formula; symmetry; case; theory; remark; result
Y5SbSe4; C2/m; P substituting for Se (site 2 of 2), 1 in 20; DFT (LDA); -; density of states within about 0.4 eV of the Fermi level 0.467 states/eV per atom
monoclinic HfSn2GeO8; Cm, no. 8; neutral interstitial hafnium (Hf_i), 36-atom cell; TASK; doubtful; calculated widest gap near the Fermi level 2.254 eV
cubic Y3AlC; Pm-3m, no. 221; substitutional mercury impurity at the aluminum site (Hg_Al), 1 in 8; DFT-PBEsol; -; substitution energy 0.0 eV
cubic FeNi2O4; Fd-3m, no. 227; substitutional magnesium impurity at the nickel site (Mg_Ni), 25% Mg; DFT-PBEsol; doubtful: two programs disagree under PBEsol; "density of states within about 0.4 eV of the Fermi level 0.483 states/eV per atom; net spin moment of the cell 5.999 μB; largest spin moment on one atom 3.494 μB"
tetragonal CaRh2Si2; I4/mmm, no. 139; substitutional aluminum impurity at the silicon site (Al_Si), 1 in 10; optB88-vdW; doubtful: it includes the strain energy of another functional's geometry; substitution energy 0.2 eV
triclinic HgSnS; P-1, no. 2; neutral interstitial sulfur (S_i), 36-atom cell, from the pure elements; DFT-HSE06; doubtful: it includes the strain energy of another functional's geometry; defect formation energy 0.4 eV
tetragonal Sc5RhGa4(101); P4/mmm, no. 123; 12.9 Å film; WC; doubtful: it includes the strain energy of another functional's geometry; surface energy 1.7 J/m2
HfZrRuRh; F-43m; -; DFT-r2SCAN; -; calculated band gap 0.0 eV